Calculated properties

DFT (LDA) run on W2MoS9 (space group Cmmm) finished: density of states within about 0.4 eV of the Fermi energy = 0.626 states/eV per atom
DFT-PBE run on ZrSnO4 (space group Cmmm) finished: volume per atom = 13 A^3/atom
SevenNet-l3i5 (machine-learned potential) run on Li2TiMoO6 (space group R-3) finished: shear modulus (VRH average) = 76.41 GPa, isotropic Young's modulus in the Voigt–Reuss–Hill (VRH) scheme = 193.6 GPa, elastic stiffness c11 = 244.3 GPa, elastic stiffness c12 = 73.56 GPa, elastic stiffness c13 = 97.09 GPa, elastic stiffness c33 = 220.5 GPa
HSE06@PBE run on Cd4Se2STe (space group Pmm2), +1.5% axial strain in the [100] direction finished: calculated band-gap energy = 1.2 eV
PET-OMat-S (machine-learned potential) run on SnSi3Ge4 (space group P-43m) finished: formation energy from the elements = 0.1 eV/atom
PBE+D3(BJ) run on Ga8Se7S (space group Cm) finished: electron band mass = 0.13 m_e
DFT (LDA) run on WTiSe3Te, 2D sheet finished: density of states within about 0.2 eV of the Fermi energy = 0.587 states/eV per atom
MS2 run on rock-salt LaP (remark: without LO-TO splitting) finished: highest Γ-point phonon frequency = 156 cm⁻¹